{"compound": "CrFeCuIn", "space_group": "P4mm", "method": "SevenNet-l3i5 (machine-learned potential)", "remark": "not the ground state", "C11 [GPa]": 135.5, "C12 [GPa]": 144.0, "C13 [GPa]": 124.7, "C33 [GPa]": 193.8, "C44 [GPa]": 79.07}
{"compound": "Ga3SbN4", "space_group": "#156", "method": "PET-MAD-S 1.6 (machine-learned potential)", "C11 [GPa]": 273.9, "C12 [GPa]": 94.96, "C13 [GPa]": 39.26, "C33 [GPa]": 203.7, "C44 [GPa]": -53.78}
{"compound": "NaCuZnTe2 (sodium copper zinc telluride)", "space_group": "#115", "method": "PET-OMat-S (machine-learned potential)", "C11 [GPa]": 66.56, "C12 [GPa]": 20.48, "C13 [GPa]": 27.08, "C33 [GPa]": 64.09, "C44 [GPa]": -11.36}
{"compound": "SnO2 (tin oxide)", "space_group": "#137", "method": "PBEsol", "remark": "doubtful: the cell is unstable against strain in DFT", "C11 [GPa]": 274.2, "C12 [GPa]": 249.7, "C13 [GPa]": 75.97, "C33 [GPa]": 211.3, "C44 [GPa]": -16.16}